First-principles data

Formula & Space group & Case & Functional & Remark & Result \\
\hline
Al$_{12}$NbTaTi$_{2}$ & Pmmm, No. 47 & under uniaxial strain of -1% in the [100] direction & SevenNet-l3i5 (machine-learned potential) & - & average volume per atom 15.9 Å3/atom \\
GeSi7 & R3m & -2.25% biaxial strain in the (0001) plane, other dimensions held & GFN1-xTB (tight binding) & - & effective mass of electrons 0.32 mₑ \\
InLiNCl & R3m, No. 160 & - & PBE+D3(BJ) & - & softest optical mode frequency at q = 0 (negative if unstable) 42.79 cm⁻¹ \\
SnCdO$_{2}$ & Cmc2$_{1}$, No. 36 & - & rVV10 & - & B$_{0}$ 68 GPa \\
ScFeLa$_{2}$O$_{6}$ & R$\bar{3}$, No. 148 & - & PBE & not the ground state; doubtful & effective mass of electrons 1.88 mₑ \\
PbLa2ZrO6 & P21/c & - & PBEsol & - & effective mass of electrons 0.71 mₑ \\
SnZrS$_{4}$ & P$\bar{4}$m2, No. 115 & - & PBEsol & - & average volume per atom 21.0 Å3/atom \\
K2BiSbO6 & Fm-3m & at 9 GPa & PBE & doubtful & density of electronic states g(E) within roughly 0.2 eV on either side of the Fermi level 0.218 states/eV per atom \\